aminated monoclinic HfO2(001) with 3.8 × 10¹⁴ cm⁻² bridging NH2 and 3.8 × 10¹⁴ cm⁻² bridging OH, reaction O-H* + MoF6 → O-MoF5* + HF, 10 Pa gas pressure, 1.06 nm² cell
functional: transition-state theory on r2SCAN+rVV10
remark: this method missed its lab check on sticking probabilities; a lower path may exist; includes a surface proton's move; the slab has a lower form
Arrhenius activation energy of the reaction from the adsorbed state (250 °C): 0.84 eV
log10 of the prefactor of the reaction from the adsorbed state in s⁻¹ (250 °C): 13.2
log10 of the rate constant of the reaction from the adsorbed state in s⁻¹ (250 °C): 5.1